Calculated properties

K2ZnAt4O12·2H2O [C2] / r2SCAN / volume: 13.3 Å³/atom